Simulation summary

zinc blende AlN co-doped with 4.17% Mg and 4.17% Ge on the cation sites, stress-free, one quasi-random Al44Mg2Ge2N48 cell by r2SCAN+rVV10 (remark: the same calculation in HSE06 missed its lab check) => calculated band gap (counting any defect levels) 2.90 eV
C2H5 adsorbed on Mo(110) precovered with 1.8 CH2CHCHCH2 per nm², 1.12 nm² cell by rev-vdW-DF2 (remark: this method missed its lab check on clean surfaces; the layer has a lower arrangement that the search missed) => formation energy (against CH4(g) and H2(g)) 0.58 eV, change in adsorption energy from the clean surface (positive if weaker) 0.18 eV
amorphous multicomponent oxide with In, Ga and Zn cations in a mole ratio of 3:1:1, In atom (bonded to 6 O; to 5 O without the defect; 3.76 Å from the defect) at interstitial H (charge -1; as H on metal; nearest metals In at 1.8 Å, In at 2.2 Å, In at 2.8 Å, Ga at 3.6 Å and In at 3.6 Å) by LAK on r2SCAN geometries (remark: such values missed their lab check, which had only other elements; a learned potential made the glass; the structure isn't a minimum in HSE06; usually not the lowest form at this charge; includes a lasting rearrangement of the glass) => quadrupole coupling C_Q of ¹¹⁵In -143 MHz
monoclinic ZrO2 (P21/c), Hf on Zr's site next to Ta on Zr's site, charge +1 by DFT (r2SCAN) (remark: such values missed their lab check) => initial-state O 1s binding-energy shift from the perfect crystal (one atom 1.2 Å from the defect's centre) 0.41 eV, initial-state O 1s binding-energy shift from the perfect crystal (one atom 1.3 Å from the defect's centre) 0.44 eV, initial-state O 1s binding-energy shift from the perfect crystal (one atom 2.5 Å from the defect's centre) 0.68 eV, initial-state O 1s binding-energy shift from the perfect crystal (one atom 2.7 Å from the defect's centre, the lower in value of 2 sorts there) 0.16 eV, initial-state O 1s binding-energy shift from the perfect crystal (one atom 2.7 Å from the defect's centre, the higher in value of 2 sorts there) 0.25 eV, initial-state O 1s binding-energy shift from the perfect crystal (one atom 2.9 Å from the defect's centre) 0.14 eV